tetragonal ordered W0.75Mo0.25O3 (P4, no. 75), (100) in-plane biaxial strain of -3.6% by DFT (PBEsol) (remark: doubtful) -> electron effective mass 0.24 m_e